DFT results

TiPt2Se4Te2 (Cm) by rev-vdW-DF2 -> formation energy from the elements -0.56 eV atom⁻¹
Ge2 Nb3 Sn2 Ti1 (P3m1) by PET-OMAD-S (machine-learned potential) -> formation energy from the elements -0.25 eV atom⁻¹
As1 Bi1 Hg1 Se1 (R3m) by r2SCAN -> formation energy from the elements -0.02 eV atom⁻¹
C2 Lu3 (P$\bar{3}$m1) by OFR2 -> formation energy from the elements -0.53 eV atom⁻¹
F5 K2 Na1 O1 Ti1 (I4mm) by PBEsol -> formation energy from the elements -3.07 eV atom⁻¹
La2 O6 Sn1 Sr1 (R3) by MACE-MPA-0 (machine-learned potential) -> formation energy from the elements -2.94 eV atom⁻¹
NiAuPd3Ga (P-6m2) by PET-OMat-S (machine-learned potential) -> formation energy from the elements -0.19 eV atom⁻¹
Al4 Bi1 Ga1 P4 (R3m) by PET-OMAD-S (machine-learned potential) -> formation energy from the elements -0.34 eV atom⁻¹